DFT results

| crystal | symmetry | method | remark | result |
|---|---|---|---|---|
| Ti4Ag3Au3 | Cmmm, orthorhombic | MACE-MPA-0 (machine-learned potential) | doubtful: the cell and its end members may not have kept one structure | mixing energy relative to Ti2Au3 and Ti2Ag3 in the I4/mmm structure -25.33 meV/atom |
| Co3NiS8 | C2/m, monoclinic | r²SCAN+rVV10 | - | N(E) within ~0.4 eV of EF 0.558 states/eV per atom |